Computed values

## LiLa2TaO6 (P21/c)
r²SCAN results
calculated electronic band gap: 4.47 eV

## Cu3Cr4Se8 (Imm2)
r²SCAN results
calculated electronic band gap: 0.00 eV